{"compound": "Mg7Ge9O24", "space_group": "#3", "method": "r2SCAN meta-GGA", "K0 [GPa]": 118}
{"compound": "RbNdF4", "space_group": "#166", "method": "r²SCAN+U", "K0 [GPa]": 49}